First-principles data

According to DFT-PBEsol, Ru₂Ba₂AsPF₂ (Imma) has a volume per atom of 19.7 A^3/atom.
According to DFT-PBEsol, the (110) surface of MgHfCuZn (F-43m) (9.0 Å film) has a surface energy γ of 1.62 J/m2.
At the DFT-HSE06 level, AlGaBeSe₄ (I4̄) shows an a-axis length of 5.431 Å and a c of 10.68 Å.
According to r2SCAN+D3(BJ), V_Sc× (4-fold site) in Sc₂I₃ (C2/m) (30-atom cell) has a largest atomic spin magnetic moment of 0.355 μB.
According to rev-vdW-DF2, the Ga₂Ba₃ (110) surface (C2/c) (12.3 Å film) has a computed VBM–CBM gap of 0.00 eV.
According to DFT-PBEsol, a (001) film of Au2Ag8Zn (about 12 Å thick (on the ordered crystal's own axes)) has a DOS within ~0.2 eV of E_F of 0.276 states/eV per atom.
According to HISS, Sr₂P (R3̄m) has a computed VBM–CBM gap of 0.00 eV.
At the AM05 level, La_Ca in InNi₄Ca₂Sb₃ (C222) (1 in 6) shows a DOS within ~0.4 eV of E_F of 0.582 states/eV per atom.
At the DFT-r2SCAN level, a neutral Se vacancy (next to 1 Hf and 2 Zr) in a sheet of Hf2ZrS4Se2 (27-atom cell) shows a work function Φ of 4.91 eV.
According to DFT-HSE06, In_Ca× in In₃Pd₂Ca₃Ge (P31m) (27-atom cell) has a DOS within ~0.4 eV of E_F of 0.311 states/eV per atom.
At the r2SCAN+D3(BJ) level, P_Se (site 3 of 4) in SnTiS₂Se₂ (P3m1) (1 in 16) shows an a-axis length of 3.610 Å, a c of 24.16 Å, an avg. dopant–NN distance (3 neighbors) of 2.570 Å and a relative change in mean atomic volume of -0.519 %.
According to BEEF-vdW, the (110) surface of Mg3AuZn2 (P4/mmm) (7.0 Å film) (remark: doubtful) has a DOS within ~0.2 eV of E_F of 0.453 states/eV per atom.
According to DFT-r2SCAN, Bi_Te (next to 3 Ge and 3 Sb) in GeSb₂Se₂Te₂ (Cm) (1 in 12) has a computed energy of the lowest unoccupied state relative to the highest occupied state of 0.000 eV.
According to DFT-HSE06, VTiNb₂S₈ (Cmmm) has a computed VBM–CBM gap of 0.00 eV.
According to DFT-PBEsol, the InSnRbCl₆ (112̄0) surface (P312) (10.6 Å film) has a CBM depth below vacuum of 3.71 eV.
At the r2SCAN+D4 level, the (101) surface of LiBiF4 (I41/a) (4.8 Å film) shows a CBM depth below vacuum of 1.65 eV.
At the PET-OMat-S (machine-learned potential) level, the (0001) surface of NbNi3 (R-3m) (6.4 Å film) shows a surface energy γ of 2.02 J/m2.
At the DFT-r2SCAN level, the (110) surface of MgLa2Al (P4/mmm) (5.3 Å film) shows an average nearest-neighbour interatomic distance of 3.173 Å, a film thickness t from the outermost nuclear positions of 3.119 Å and a minimum nearest-neighbour distance of 3.119 Å.
At the DFT-PBEsol level, Al_Ge in AuLaSrGe (F4̄3m) (1 in 8) shows a DOS within ~0.4 eV of E_F of 0.374 states/eV per atom.
According to optB88-vdW, Zr_Hf in HfScTe₄ (P2/m) (1 in 4) (remark: doubtful: it includes the strain energy of another functional's geometry) has a substitutional energy of -0.22 eV.
At the SevenNet-0 (machine-learned potential) level, Co6BGe2 (P-62m) shows a bulk modulus B_0 of 231 GPa.
At the DFT-PBEsol level, CdPb₄Te₂Se₃ (Cm) shows an average electron effective mass of 0.12 m0.
At the r2SCAN+SOC level, the InAgAuPd (100) surface (I4̄m2) (4.2 Å film) shows a work function Φ of 4.45 eV.
At the SevenNet-0 (machine-learned potential) level, AlCuPtMn (F4̄3m) shows a volume per atom of 14.0 A^3/atom.
According to HSE12s, a neutral Se vacancy (3-fold site) in CrSn4Se8 (R-3m) (26-atom cell) has a M_tot per cell of 4.306 μB and a largest atomic spin magnetic moment of 3.038 μB.
At the DFT-r2SCAN level, Zr substituting for Sc in ScPtNiSn (F-43m) (1 in 8) shows a DOS within ~0.4 eV of E_F of 0.551 states/eV per atom.
According to DFT-r2SCAN, As_Se in ordered Mg₀.₅Cd₀.₂₅Hg₀.₂₅Se (I4̄2m) (1 in 16) has a substitutional energy of 2.41 eV.
At the r2SCAN+D3(BJ) level, AgBaF₆ (C2/m) shows an enthalpy of formation of -2.24 eV/atom.
According to PET-MAD-S 1.6 (machine-learned potential), As_Si (4-fold site) in Rh₄TiLa₂Si₃ (C222) (1 in 9) has a substitutional energy of -0.26 eV.
At the DFT-PBEsol level, Co₁₆Ru₃FeZr₄ (P4̄3m) shows an enthalpy of formation of -0.16 eV/atom.
According to DFT-PBEsol, C_P in Y₆SbP₂Se₃ (P1̄) (1 in 6) has a substitutional energy of 2.70 eV.
At the DFT-PBEsol level, the Ti₂As (001) surface (Pnma) (16.3 Å film) shows a work function Φ of 4.07 eV.